* orthorhombic CoNi$_{3}$ intermetallic (space group Imm2, orthorhombic): DFT (r2SCAN) density of states within about 0.2 eV of the Fermi level 1.160 states/eV per atom, mean Fermi velocity 2.593 10⁵ m/s, spin polarisation near the Fermi level -75.75 %, shear modulus (Hill average) 88.92 GPa, Young's modulus (Hill average) 235.5 GPa, largest spin moment on one atom 2.004 μB; vs measured: CoNi3 (Fm-3m): ordered moment 1.9 μB (for Co, neutron diffraction)
* monoclinic calcium lanthanum oxide (CaLaO$_{4}$) (space group Cm, monoclinic), (010) surface, 8.0 Å thin film: AM05 density of states within about 0.2 eV of the Fermi level 1.015 states/eV per atom
* inverse Heusler Fe$_{2}$CoGe, (110) surface, 6.0 Å thin film: DFT (PBEsol) density of states within about 0.2 eV of the Fermi level 0.929 states/eV per atom, spin polarisation near the Fermi level -34.61 %, largest spin moment on one atom 2.734 μB
* ZrTiCu intermetallic, film with its surfaces parallel to the (110) planes, about 9 Å thick, with silver in place of the outermost copper: hybrid DFT (HSE06) density of states within about 0.2 eV of the Fermi level 0.510 states/eV per atom, spin polarisation near the Fermi level 19.36 %, largest spin moment on one atom 1.218 μB
* Ta$_{3}$In intermetallic, film with its surfaces parallel to the (110) planes, ~7 Å thick: hybrid DFT (HSE06) density of states within about 0.2 eV of the Fermi level 0.620 states/eV per atom
* orthorhombic TaNb$_{2}$ intermetallic (space group Cmmm, orthorhombic): r2SCAN-L density of states within about 0.2 eV of the Fermi level 1.487 states/eV per atom
* Ni5Ga2Sb (space group I4/mmm), (100) surface, 3.7 Å film: DFT (r2SCAN) (remark: doubtful: the average over energy may be far from the value at the Fermi level itself, and can even change the other way) density of states within about 0.2 eV of the Fermi level 0.575 states/eV per atom
* tetragonal Hf$_{3}$Fe$_{2}$Cu intermetallic (space group P4/mmm, tetragonal), (110) surface, 10.9 Å thin film: r2SCAN+rVV10 density of states within about 0.2 eV of the Fermi level 0.676 states/eV per atom
* hexagonal cobalt nickel indium antimonide (CoNi$_{2}$InSb) (space group P$\bar{6}$m2, hexagonal), (11$\bar{2}$0) surface, 4.1 Å thin film: r2SCAN+rVV10 density of states within about 0.2 eV of the Fermi level 1.008 states/eV per atom
* CaPtZn$_{3}$ intermetallic, film with its surfaces parallel to the (110) planes, approximately 10 Å in thickness, {112}-oriented in the parent tetragonal frame, lithium in place of the outermost calcium: DFT (r2SCAN) density of states within about 0.2 eV of the Fermi level 0.343 states/eV per atom
* tetragonal La$_{5}$PtZn$_{4}$ intermetallic (space group P4/mmm, tetragonal), (101) surface, 14.5 Å thin film: DFT (PBEsol) density of states within about 0.2 eV of the Fermi level 1.009 states/eV per atom
* tetragonal MnRh$_{2}$Al$_{3}$ intermetallic (space group P4/mmm, tetragonal): hybrid DFT (HSE06) density of states within about 0.2 eV of the Fermi level 0.223 states/eV per atom, spin polarisation near the Fermi level 15.62 %, largest spin moment on one atom 3.375 μB